First-principles data

According to r²SCAN, hexagonal DyNiSn [P-62m] has an absorption of a small sphere in water (400 to 700 nm) of 13 μm²/μm³ and an absorption of a small sphere in water (700 to 1350 nm) of 3.5 μm²/μm³. According to r²SCAN, Sr3Ag7Ga2 [R-3m] has an absorption of a small sphere in water (400 to 700 nm) of 31 μm²/μm³ and an absorption of a small sphere in water (700 to 1350 nm) of 3.8 μm²/μm³. At the r²SCAN level, orthorhombic Mg2RhTe [Cmcm] shows an absorption of a small sphere in water (400 to 700 nm) of 17 μm²/μm³ and an absorption of a small sphere in water (700 to 1350 nm) of 9.7 μm²/μm³. At the r²SCAN level, orthorhombic Cu3AsSe2S2 [Fmm2] shows an absorption of a small sphere in water (400 to 700 nm) of 12 μm²/μm³ and an absorption of a small sphere in water (700 to 1350 nm) of 7.5 μm²/μm³. According to r²SCAN, orthorhombic CaRuCu [Imma] has an absorption of a small sphere in water (400 to 700 nm) of 16 μm²/μm³ and an absorption of a small sphere in water (700 to 1350 nm) of 4.1 μm²/μm³. According to r²SCAN, tetragonal RuRhAl2 [P4/mmm] has an absorption of a small sphere in water (400 to 700 nm) of 18 μm²/μm³ and an absorption of a small sphere in water (700 to 1350 nm) of 11 μm²/μm³. At the r²SCAN level, tetragonal Nb6MoCr [I4/mmm] shows an absorption of a small sphere in water (400 to 700 nm) of 11 μm²/μm³ and an absorption of a small sphere in water (700 to 1350 nm) of 4.1 μm²/μm³. At the r²SCAN level, BaIr2 [P6/mmm] shows an absorption of a small sphere in water (400 to 700 nm) of 11 μm²/μm³ and an absorption of a small sphere in water (700 to 1350 nm) of 5.9 μm²/μm³. According to r²SCAN, tetragonal MgZrGa2 [P4/mmm] has an absorption of a small sphere in water (400 to 700 nm) of 11 μm²/μm³ and an absorption of a small sphere in water (700 to 1350 nm) of 6.2 μm²/μm³. At the r²SCAN level, cubic ScTaFeCo [F-43m] shows an absorption of a small sphere in water (400 to 700 nm) of 10 μm²/μm³ and an absorption of a small sphere in water (700 to 1350 nm) of 5.3 μm²/μm³. According to r²SCAN, tetragonal Ni4PtCu15 [P4/mmm] has an absorption of a small sphere in water (400 to 700 nm) of 18 μm²/μm³ and an absorption of a small sphere in water (700 to 1350 nm) of 4.4 μm²/μm³. According to r²SCAN, C16 Zr2Ni [I4/mcm] has an absorption of a small sphere in water (400 to 700 nm) of 15 μm²/μm³ and an absorption of a small sphere in water (700 to 1350 nm) of 3.7 μm²/μm³. According to r²SCAN, tetragonal TiTaW6 [P4/mmm] has an absorption of a small sphere in water (400 to 700 nm) of 12 μm²/μm³ and an absorption of a small sphere in water (700 to 1350 nm) of 4.6 μm²/μm³. According to r²SCAN, trigonal BaSr3Mg8 [P3m1] has an absorption of a small sphere in water (400 to 700 nm) of 31 μm²/μm³ and an absorption of a small sphere in water (700 to 1350 nm) of 3.5 μm²/μm³. According to r²SCAN, orthorhombic VMo [Cmmm] has an absorption of a small sphere in water (400 to 700 nm) of 10 μm²/μm³ and an absorption of a small sphere in water (700 to 1350 nm) of 3.8 μm²/μm³. According to r²SCAN, tetragonal MgNiRh4Al2 [P4/mmm] has an absorption of a small sphere in water (400 to 700 nm) of 15 μm²/μm³ and an absorption of a small sphere in water (700 to 1350 nm) of 4.0 μm²/μm³. According to r²SCAN, Pd5Ge [C2/m] has an absorption of a small sphere in water (400 to 700 nm) of 19 μm²/μm³ and an absorption of a small sphere in water (700 to 1350 nm) of 4.6 μm²/μm³. At the r²SCAN level, orthorhombic Ho3Ru2Ge3 [Cmcm] shows an absorption of a small sphere in water (400 to 700 nm) of 14 μm²/μm³ and an absorption of a small sphere in water (700 to 1350 nm) of 5.3 μm²/μm³. At the r²SCAN level, TaVAl2 [I4/mmm] shows an absorption of a small sphere in water (400 to 700 nm) of 16 μm²/μm³ and an absorption of a small sphere in water (700 to 1350 nm) of 4.9 μm²/μm³. At the r2SCAN+rVV10 level, trigonal NbSeS [P-3m1] shows an absorption of a small sphere in water (400 to 700 nm) of 6.8 μm²/μm³ and an absorption of a small sphere in water (700 to 1350 nm) of 2.9 μm²/μm³. According to r²SCAN, ZrTiSe [P4/nmm] has an absorption of a small sphere in water (400 to 700 nm) of 15 μm²/μm³ and an absorption of a small sphere in water (700 to 1350 nm) of 5.0 μm²/μm³. According to r²SCAN, tetragonal BaPdAuGaSn [P4/nmm] has an absorption of a small sphere in water (400 to 700 nm) of 27 μm²/μm³ and an absorption of a small sphere in water (700 to 1350 nm) of 4.6 μm²/μm³. According to r²SCAN, CaY2Pd3 [P4/mmm] has an absorption of a small sphere in water (400 to 700 nm) of 35 μm²/μm³ and an absorption of a small sphere in water (700 to 1350 nm) of 6.4 μm²/μm³. According to r²SCAN, orthorhombic Sc3RuPd2Ge3 [Amm2] has an absorption of a small sphere in water (400 to 700 nm) of 15 μm²/μm³ and an absorption of a small sphere in water (700 to 1350 nm) of 6.1 μm²/μm³.